Calculations on an equimolar H/OLi/SiH$_3$ monolayer on the silicon face of cubic SiC(111) under a strain of −0.5% with DFT-PBEsol yield a grafting energy of -0.618 eV per site.
Calculations on RbPbSnTe$_2$Cl (Pmn2$_1$) with DFT-HSE06 yield an atomic volume of 35.6 Å^3/atom.
With r2SCAN+rVV10, we obtain for LiZnVS$_4$ (I$\bar{4}$) a total magnetic moment per atom of 0.00 μB/atom.
Calculations on KIr$_2$As$_2$ (0 0 1) (I4/mmm) with DFT-r2SCAN yield a specific surface energy of 0.34 J m-2.
Calculations on Li$_2$Ca$_4$O$_5$ (P$\bar{3}$m1) with DFT-r2SCAN yield a crystal density of 3.13 g/cc, an energy above the lowest-energy combination of other phases of 8 meV atom⁻¹ and a cohesive energy per atom of 5.21 eV/atom.
With r2SCAN+rVV10, we obtain for Ba$_3$PdO (R$\bar{3}$c) a total magnetic moment per atom of 0.00 μB/atom.
Calculations on the O self-interstitial (O$_{\mathrm{i}}$) in Ra$_5$Nb$_2$O$_{10}$ (C2) with DFT-r2SCAN yield a relaxation volume Ω$_{rel}$ of an interstitial oxygen atom of 0.9 Å^3 and a M$_{tot}$(host cell + one O atom) − M$_{tot}$(host cell) of 2 μB.
With VASP (PBEsol with hybrid band edges), we obtain for Ge, doped with 10^19.3 cm⁻³ Ga, grown at 900 °C a log10 p (cm^-3) of 19.30 and a dopant supersaturation of -0.802 eV.
Calculations on LiIn(CN$_2$)$_2$ (Pbcn) with DFT-r2SCAN yield an elongation of the equilibrium crystal shape of 1.83, a flatness of the crystal's equilibrium form of 1.02, a Wulff area ratio A$_{hkl}$/A$_{total}$ for the dominant form of 24 %, a weighted surface energy of the Wulff shape of 0.62 J m-2, a formation energy of a 5-nanometer particle of -0.230 eV/atom and a Wulff crystal sphericity of 0.89.
With DFT-PBE, we obtain for 0.24% Ca-doped Al with 60 nm grains and Σ5(310) GBs an energy of segregation of -1.51 eV.
With DFT-PBE, we obtain for CoO$_2$ (P$\bar{3}$m1) a crystal density of 4.19 g/cc, an energy above the lowest-energy combination of other phases of 64 meV atom⁻¹, a cohesive energy per atom of 4.62 eV/atom and a DOS at the Fermi level of 0.64 per eV per atom.
Calculations on the Ba–O pair in the 10 nm Ga$_{18}$In$_{18}$N$_{36}$ layer with VASP (PBE+U) yield a trap level above the valence band edge of 0.6068 eV.